{"compound": "Al₂CuO₂S₂", "space_group": "No. 74", "system": "+0.5% uniaxial strain along [010]", "method": "PBEsol", "N(E) within ~0.4 eV of EF [states/eV per atom]": 0.268, "strain energy per atom [meV/atom]": 0.075, "uniaxial stress σ (positive in tension) [GPa]": 0.527}
{"compound": "Pb₇GeO₈", "space_group": "No. 8", "method": "GLLB-SC", "calculated min. direct gap [eV]": 2.381}
{"compound": "GaAlY₆C₂", "space_group": "No. 225", "method": "r2SCAN+rVV10", "K0 [GPa]": 85}
{"compound": "WNiSi2", "space_group": "P4/mmm", "method": "PBEsol", "average volume per atom [A^3/atom]": 12.6}
{"compound": "AlIn₂P₂As", "space_group": "No. 119", "method": "GFN1-xTB (tight binding)", "average volume per atom [A^3/atom]": 24.8}
{"compound": "LiMgGa2Ge2", "space_group": "P3m1", "system": "+2.25% shear strain between [0001] and [1-100]", "method": "MACE-MPA-0 (machine-learned potential)", "strain energy per atom [meV/atom]": 0.486, "shear stress [GPa]": 0.367}
{"compound": "Tl₂TeCl₆", "space_group": "No. 225", "system": "-1% uniaxial strain along [001]", "method": "PBE", "harmonic mean of the directional hole effective masses [m₀]": 3.647}
{"compound": "NiPtO₂", "space_group": "No. 166", "method": "PBEsol", "remark": "not the ground state", "ρ_calc [g/cm³]": 11.35, "mean nearest-neighbour (NN) spacing [Å]": 1.940, "unit cell dimension a [Å]": 2.846, "c lattice constant [Å]": 17.89, "average distance from the Ni site to its 6 nearest neighbors [Å]": 1.929}